BH3 adsorbed at Ru(10-15) with 2.4 nm⁻² of pre-adsorbed Me-amd, 1.69 nm² cell, Me-amd: N,N'-dimethylacetamidinate; RPBE//rev-vdW-DF2 (remark: the same calculation in rev-vdW-DF2 missed its lab check on clean surfaces); adsorption energy ΔE_ads (exothermic negative): -1.90 eV